DFT results

We ran HISS on Zn substituting for Ga in YPt6Ga [P4/mmm] (1 in 4) and found that its density of states within about 0.4 eV of the Fermi energy is 0.482 states/eV per atom.